DFT results

compound & symmetry & system & method & remark & threshold Xe ion energy for any lasting displacement damage [eV] & minimum incident electron energy to transfer the threshold displacement energy (any surviving defect) [keV] \\
\hline
aluminum arsenide (AlAs) & F$\bar{4}$3m, no. 216 & recoil event initiated on the aluminum sublattice, primary knock-on atom with 4 bonds to arsenic, 0 K simulation cell of 144 atoms, launched roughly 3° off [110] and 38° from head-on toward a bonded neighbor, launch line passing 0.2 Å from the aluminum atom 4.0 Å ahead & r²SCAN molecular dynamics & not checked against measurements; from the kinematics of one head-on collision with a free atom & 20.2 & 125 \\